1. Zr<sub>2</sub>Ni<sub>2</sub>Sn (P4<sub>2</sub>/mnm, tetragonal), (1 0 0) slab, slab thickness = 7.0 Å: PBEsol density of states within about 0.2 eV of the Fermi level 0.877 states/eV per atom
2. Sc5Ag4Zn (P4/mmm), (110) surface, 9.5 Å film: PBEsol density of states within about 0.2 eV of the Fermi level 1.097 states/eV per atom
3. orthorhombic chromium monoboride, (1 0 0) slab, slab thickness = 5.8 Å: r2SCAN density of states within about 0.2 eV of the Fermi level 0.814 states/eV per atom
4. Ti<sub>2</sub>InN (R3m, rhombohedral), (11-20) slab, slab thickness = 9.1 Å: HSE06 density of states within about 0.2 eV of the Fermi level 0.396 states/eV per atom
5. AlNbCN (P3m1, trigonal): PBEsol density of states within about 0.2 eV of the Fermi level 0.655 states/eV per atom, mean Fermi velocity 2.272 10⁵ m/s
6. ordered Ta<sub>0.5</sub>Nb<sub>0.5</sub>C (I4<sub>1</sub>/amd, tetragonal), (0 0 1) slab, slab thickness = 4.4 Å: PBEsol density of states within about 0.2 eV of the Fermi level 0.357 states/eV per atom
7. ordered LaGa<sub>0.8</sub>Al<sub>0.2</sub> (P4/mmm, tetragonal): PBEsol density of states within about 0.2 eV of the Fermi level 0.602 states/eV per atom
8. Ta<sub>3</sub>Al, (010)-cut slab, ca. 10 Å thick, in the ordered crystal's own setting, outermost Al sites occupied by In: r2SCAN density of states within about 0.2 eV of the Fermi level 0.912 states/eV per atom
9. CsCl-type LaTl (Pm-3m, cubic): OFR2 density of states within about 0.2 eV of the Fermi level 0.844 states/eV per atom, mean Fermi velocity 2.991 10⁵ m/s
10. MnAgAl2 (P4/mmm), (110) surface, 3.9 Å film: LDA (remark: doubtful) density of states within about 0.2 eV of the Fermi level 0.617 states/eV per atom
11. Ti5C4O (Immm): LDA density of states within about 0.2 eV of the Fermi level 0.270 states/eV per atom
12. Pd<sub>8</sub>Cu<sub>2</sub>In (C2/m, monoclinic), (1 0 0) slab, slab thickness = 6.6 Å: r2SCAN+SOC density of states within about 0.2 eV of the Fermi level 0.846 states/eV per atom
13. ScNiC<sub>2</sub>, (100)-cut slab, ~8 Å thick: rMS-RPBEl density of states within about 0.2 eV of the Fermi level 0.435 states/eV per atom
14. BaCu2Al (R-3m), (10-10) surface, 6.2 Å film: LDA density of states within about 0.2 eV of the Fermi level 0.521 states/eV per atom
15. TiCoP (Pnma, orthorhombic), (0 1 0) slab, slab thickness = 5.3 Å: r2SCAN density of states within about 0.2 eV of the Fermi level 0.837 states/eV per atom
16. Mn<sub>5</sub>Rh (P-62m, hexagonal), (10-10) slab, slab thickness = 15.1 Å: r2SCAN density of states within about 0.2 eV of the Fermi level 1.171 states/eV per atom